- initially bare amorphous HfO2, then modified (O replaced by 2 F: 0.8 per nm²), recoil ejection of F from the surface, kick along the outward normal to the F atom, which has 2 F-Hf bonds to the surface and lies 0.57 Å below the highest atom, 1.19 nm² cell at 0 K, one trajectory after a recoil of 9.467 eV: r²SCAN molecular dynamics (remark: the fragment may still share charge with the slab where its flight was stopped; a learned potential made the glass) magnetic moment within the F's atomic spheres (at 50.77 fs) 0.28 μB, magnetic moment within the F's atomic spheres (at 60.87 fs) 0.30 μB
- hydroxylated α-Al2O3(0001), with 15.3 bridging OH per nm², then modified (added HF: 0.7 per nm²), recoil ejection of F from the surface, outward normal impulse on the fluorine atom, bound to the surface via 2 aluminum neighbors and recessed 3.22 Å from the highest atom, recoil energy 9.583 eV, one trajectory in a 1.37 nm² cell at 0 K: r²SCAN molecular dynamics magnetic moment within the F's atomic spheres (at 46.32 fs) 0.00 μB, magnetic moment within the F's atomic spheres (at 53.54 fs) 0.00 μB